| compound | system | method | remark | E$_{seg}$ relative to the most stable bulk Cu site (negative = bound) [eV] |
|---|---|---|---|---|
| Al diffusion along the Σ7 (111) twist grain boundary in fcc Cu | - | DFT (r2SCAN) | this method missed its lab check | -0.07 |
| S diffusion along the coincidence interface of Cu(111) with O-terminated α-quartz SiO$_2$(0001) | 4:1 lattice match, 0° rotation, strains of 2.8% and 2.8% in SiO$_2$ | DFT (r2SCAN) | this method missed its lab check; an idealized interface | -1.21 |
| O diffusion along the coincidence interface of Cu(111) with C-terminated 3C-SiC(-1-1-1) | 13:9 lattice match, 13.9° rotation, strains of -1.4% and -1.4% in SiC | DFT (r2SCAN) | this method missed its lab check; an idealized interface | -1.03 |
| Ge diffusion along the Cu(111)/N-terminated TiN(111) coincidence interface | 4:3 lattice match, 30° rotation, strains of -2.4% and -2.4% in TiN | DFT (PBEsol) | the same calculation in r2SCAN missed its lab check; an idealized interface | 0.03 |